Calculated properties

| formula | symmetry | system | functional | result |
|---|---|---|---|---|
| Mo2SSe3 | P3m1 | -1% biaxial strain in the (0001) plane | r²SCAN+D3(BJ) | lattice strain Δd/d0 of the (0001) planes 0.459 % |
| monoclinic ordered Hf0.5Ti0.5O2 | P21/c, no. 14 | uniaxial strain ε = -2% along [100] | PET-MAD-S 1.6 (machine-learned potential) | cell volume per atom 11.4 Å³/atom |